{"compound": "AlMgNOF6", "space_group": "Ima2, #46", "method": "BSE on r2SCAN", "O K-edge linear dichroism [Mb]": 13.71, "BSE depth of the lowest-energy O K-edge XAS peak below the CBM [eV]": 7.6}
{"compound": "Ga2OF4", "space_group": "P-1, #2", "method": "BSE on r2SCAN", "O K-edge linear dichroism [Mb]": 3.02, "BSE depth of the lowest-energy O K-edge XAS peak below the CBM [eV]": -0.3}
{"compound": "CuCsO2F4", "space_group": "C2/m, #12", "method": "BSE on r2SCAN", "O K-edge linear dichroism [Mb]": 19.70, "BSE depth of the lowest-energy O K-edge XAS peak below the CBM [eV]": 3.5}
{"compound": "K4Hf2O2F10", "space_group": "Pnnm, #58", "method": "BSE on r2SCAN", "O K-edge linear dichroism [Mb]": 16.96, "BSE depth of the lowest-energy O K-edge XAS peak below the CBM [eV]": 6.6}
{"compound": "(NO)(B2F7)", "space_group": "P1", "method": "BSE on r2SCAN", "O K-edge linear dichroism [Mb]": 15.84, "BSE depth of the lowest-energy O K-edge XAS peak below the CBM [eV]": 8.3}
{"compound": "NOF3", "space_group": "R3m, #160", "method": "BSE on r2SCAN", "O K-edge linear dichroism [Mb]": 7.12, "BSE depth of the lowest-energy O K-edge XAS peak below the CBM [eV]": 5.3}
{"compound": "CsNaY3O2F9", "space_group": "Amm2, #38", "method": "BSE on r2SCAN", "O K-edge linear dichroism [Mb]": 17.31, "BSE depth of the lowest-energy O K-edge XAS peak below the CBM [eV]": 5.7}
{"compound": "OF6C", "space_group": "Cm, #8", "method": "BSE on r2SCAN", "O K-edge linear dichroism [Mb]": 24.32, "BSE depth of the lowest-energy O K-edge XAS peak below the CBM [eV]": 9.2}
{"compound": "Li3O2F", "space_group": "R-3m, #166", "method": "BSE on r2SCAN", "O K-edge linear dichroism [Mb]": 17.16, "BSE depth of the lowest-energy O K-edge XAS peak below the CBM [eV]": 6.1}
{"compound": "S12CO2", "space_group": "R-3m, #166", "method": "BSE on r2SCAN", "O K-edge linear dichroism [Mb]": 9.31, "BSE depth of the lowest-energy O K-edge XAS peak below the CBM [eV]": 3.0}
{"compound": "K5(O2)Br3", "space_group": "P4/mmm", "method": "BSE on r2SCAN", "O K-edge linear dichroism [Mb]": 16.25, "BSE depth of the lowest-energy O K-edge XAS peak below the CBM [eV]": 3.0}
{"compound": "N2O2B3F11", "space_group": "C2, #5", "method": "BSE on r2SCAN", "O K-edge linear dichroism [Mb]": 9.62, "BSE depth of the lowest-energy O K-edge XAS peak below the CBM [eV]": 8.0}
{"compound": "K4(O2)Cl2", "space_group": "I4/mmm", "method": "BSE on r2SCAN", "O K-edge linear dichroism [Mb]": 16.16, "BSE depth of the lowest-energy O K-edge XAS peak below the CBM [eV]": 3.3}
{"compound": "Ca2O2F2", "space_group": "P-3m1, #164", "method": "BSE on r2SCAN", "O K-edge linear dichroism [Mb]": 15.36, "BSE depth of the lowest-energy O K-edge XAS peak below the CBM [eV]": 5.3}
{"compound": "TiN2O2F6", "space_group": "P-3m1, #164", "method": "BSE on r2SCAN", "O K-edge linear dichroism [Mb]": 14.65, "BSE depth of the lowest-energy O K-edge XAS peak below the CBM [eV]": 6.5}
{"compound": "SbNOF6", "space_group": "R3", "method": "BSE on r2SCAN", "O K-edge linear dichroism [Mb]": 15.80, "BSE depth of the lowest-energy O K-edge XAS peak below the CBM [eV]": 8.8}
{"compound": "Sr2Hf2O2F10", "space_group": "C2/m, #12", "method": "BSE on r2SCAN", "O K-edge linear dichroism [Mb]": 17.22, "BSE depth of the lowest-energy O K-edge XAS peak below the CBM [eV]": 6.0}
{"compound": "(NO2)B2F7", "space_group": "C2", "method": "BSE on r2SCAN", "O K-edge linear dichroism [Mb]": 11.64, "BSE depth of the lowest-energy O K-edge XAS peak below the CBM [eV]": 8.6}
{"compound": "OF7P", "space_group": "Pmn2_1, #31", "method": "BSE on r2SCAN", "O K-edge linear dichroism [Mb]": 23.31, "BSE depth of the lowest-energy O K-edge XAS peak below the CBM [eV]": 8.8}
{"compound": "Be5LiNOF12", "space_group": "P1, #1", "method": "BSE on r2SCAN", "O K-edge linear dichroism [Mb]": 15.14, "BSE depth of the lowest-energy O K-edge XAS peak below the CBM [eV]": 8.2}
{"compound": "OF8S", "space_group": "P2_1, #4", "method": "BSE on r2SCAN", "O K-edge linear dichroism [Mb]": 14.57, "BSE depth of the lowest-energy O K-edge XAS peak below the CBM [eV]": 9.3}
{"compound": "Si2OS3", "space_group": "P-31m, #162", "method": "BSE on r2SCAN", "O K-edge linear dichroism [Mb]": 2.32, "BSE depth of the lowest-energy O K-edge XAS peak below the CBM [eV]": -0.2}
{"compound": "(NO)(AsF6)", "space_group": "P1", "method": "BSE on r2SCAN", "O K-edge linear dichroism [Mb]": 15.54, "BSE depth of the lowest-energy O K-edge XAS peak below the CBM [eV]": 8.0}
{"compound": "OF2", "space_group": "Aea2", "method": "BSE on r2SCAN", "O K-edge linear dichroism [Mb]": 18.21, "BSE depth of the lowest-energy O K-edge XAS peak below the CBM [eV]": 8.6}
{"compound": "TaOBr3", "space_group": "P2_1/m, #11", "method": "BSE on r2SCAN", "O K-edge linear dichroism [Mb]": 5.43, "BSE depth of the lowest-energy O K-edge XAS peak below the CBM [eV]": 1.1}